DFT results

formula & space group & system & theory & remark & specific surface energy [J/m^2] & observed \\
\hline
NbSeI & F-43m & (110) surface, 9.4 Å film & HSE06 & doubtful: it includes the strain energy of another functional's geometry & 0.58 & - \\
AuCaSnY & F$\bar{4}$3m, cubic & (110) surface, 7.8 Å slab & PET-MAD-S 1.6 (machine-learned potential) & - & 0.83 & - \\
GePtTe & Pca2$_{1}$, orthorhombic & (100) surface, 12.5 Å slab & HSE03 & doubtful: it includes the strain energy of another functional's geometry & 0.90 & - \\
wurtzite GaP & P6$_{3}$mc, hexagonal & (11$\bar{2}$0) surface, 7.7 Å slab & LDA & doubtful: it includes the strain energy of another functional's geometry & 0.91 & GaP (F-43m): surface energy 2 J/m² (single crystal, (111) face, indentation bend fracture) \\